Simulation summary

Calculations on a surface Hf atom (bonded to 5 O, and to O of the adsorbate; 1.1 Å below the adsorbate-free surface's top heavy atom) beside intact adsorbed CF3COOH on bare monoclinic HfO2(-111) (coverage 0.76 per nm²) with PBEsol ΔSCF on r²SCAN+rVV10 geometries (remark: its lab check passed, but had no case like this; at best metastable, as a reacted form is lower; a bond of the surface opens; less sure for a transition metal in a compound) yield a Hf 4f7/2 binding energy shift relative to the substrate peak of -0.03 eV.